DFT results

Cl substituting for Al at the Σ9 (221)[1-10] symmetric tilt grain boundary in CsCl-type NiAl, replacing Al at the most compressed boundary site, coverage of one solute atom per 0.74 nm²
functional: r2SCAN meta-GGA
remark: not checked against measurements
bulk-to-segregation-site energy difference for the solute, substitutional in bulk NiAl as reference (negative = exothermic segregation): -0.82 eV